Calculated properties

A sheet of Mo2SSe3 (+0.75% biaxial strain in its plane) was studied in DFT-PBEsol (remark: doubtful), where its ionization potential equals 5.7 eV. HgMg₃S₂Se₂ in P3m1, #156 was studied in DFT-PBEsol, where its average electron effective mass equals 0.15 m_e. WO₂Cl₂ in Pmc2₁, #26 (ε_[100] = -3%, uniaxial) was studied in rev-vdW-DF2 (remark: doubtful), where its mh* (harmonic average over directions) equals 1.556 m_e. iridium palladium nickel silicide (IrPdNi₆Si₈) in Pm, #6 was studied in DFT-PBEsol, where its crystal density equals 7.263 g/cm³, its mean nearest-neighbor separation equals 2.294 Å, its lattice parameter a equals 5.209 Å, its unit-cell parameter b equals 3.367 Å, its lattice parameter c equals 11.41 Å and its lattice angle β of the conventional cell equals 90.15 deg. Sn2Si2CGe3 in R3m was studied in PET-OMat-S (machine-learned potential), where its elastic stiffness coefficient c44 equals 32.13 GPa, its polycrystalline Poisson's ratio ν (Hill average) equals 0.375 and its Vickers hardness (empirical model) equals 2.452 GPa. Within DFT-PBE, SnGe₂C₂ in R3m, #160 is found to have an E_f of 0.8 eV atom⁻¹. Within DFT-PBE, Sn5Si in P3m1 (remark: doubtful) is found to have a N(E) within ~0.2 eV of EF of 0.073 states/eV per atom. TaGe2 in I4/mmm (at 9 GPa) was studied in DFT-PBEsol (remark: doubtful), where its mean Fermi speed equals 7.045 10⁵ m/s.